Q: What does DFT (r2SCAN) give for NbFeAl (Amm2)?
A: The dNN(Fe–Fe) is 2.39 angstrom, the Fe–Al nearest-neighbor distance is 2.43 angstrom, the Nb–Al nearest-neighbor distance is 2.85 angstrom and the Nb–Fe nearest-neighbor distance is 2.87 angstrom.

Task: estimate the r2SCAN+rVV10 result for C₁₆H₁₄INO (P2₁).
Answer: H–O nearest-neighbor distance 0.99 angstrom, C–H nearest-neighbor distance 1.08 angstrom, dNN(C–C) 1.21 angstrom, C–N nearest-neighbor distance 1.33 angstrom, C–O nearest-neighbor distance 1.41 angstrom and C–I nearest-neighbor distance 2.10 angstrom

Q: What does r2SCAN+rVV10 give for Mn3PtS8 (R-3m)?
A: The Mn–S nearest-neighbor distance is 2.34 angstrom and the Pt–S nearest-neighbor distance is 2.38 angstrom.

Q: What does DFT (r2SCAN) give for Y₃NiZn₂Al₃ (P6̄2m)?
A: The Ni–Al nearest-neighbor distance is 2.60 angstrom, the Zn–Al nearest-neighbor distance is 2.79 angstrom and the Y–Ni nearest-neighbor distance is 2.83 angstrom.

Q: What does r2SCAN+rVV10 give for Ba4AgSe3 (Pmmm)?
A: The Ba–Se nearest-neighbor distance is 3.26 angstrom and the Ag–Ba nearest-neighbor distance is 3.31 angstrom.

Q: What does r2SCAN+rVV10 give for SBr₃Cl (Pmn2₁)?
A: The S–Cl nearest-neighbor distance is 2.02 angstrom, the S–Br nearest-neighbor distance is 2.32 angstrom and the dNN(Br–Br) is 2.72 angstrom.

Task: estimate the r2SCAN+rVV10 result for C₁₆H₂₀Cl₂FeMnN₆O₂ (P1̄).
Answer: O–H nearest-neighbor distance 0.98 angstrom, C–H nearest-neighbor distance 1.08 angstrom, C–N nearest-neighbor distance 1.32 angstrom, dNN(C–C) 1.42 angstrom, Fe–C nearest-neighbor distance 2.04 angstrom and H–Cl nearest-neighbor distance 2.06 angstrom

Task: estimate the DFT (r2SCAN) result for NbRu₅ (Cmmm).
Answer: dNN(Ru–Ru) 2.61 angstrom and Nb–Ru nearest-neighbor distance 2.70 angstrom

Q: What does DFT (r2SCAN) give for Fe₃Co₂Ir (Cmmm)?
A: The Fe–Co nearest-neighbor distance is 2.44 angstrom and the Fe–Ir nearest-neighbor distance is 2.54 angstrom.

Task: estimate the DFT (r2SCAN) result for CuHg2TeO6 (C2/m).
Answer: Te–O nearest-neighbor distance 1.91 angstrom, Cu–O nearest-neighbor distance 1.96 angstrom and Hg–O nearest-neighbor distance 2.15 angstrom

Task: estimate the DFT (r2SCAN) result for Pt₃In₈Ga (Pm3̄m).
Answer: Pt–In nearest-neighbor distance 2.78 angstrom and In–Ga nearest-neighbor distance 2.84 angstrom

Task: estimate the DFT (r2SCAN) result for Pd₅AuBi (P4/mmm).
Answer: Pd–Bi nearest-neighbor distance 2.75 angstrom and Pd–Au nearest-neighbor distance 2.81 angstrom